DFT results

At the PBEsol level, SnPb3S4 [Pm-3m] (remark: doubtful: the cell and its end members may not have kept one structure) shows a mixing enthalpy with respect to Fm-3m PbS and Fm-3m SnS of 5.850 meV atom⁻¹.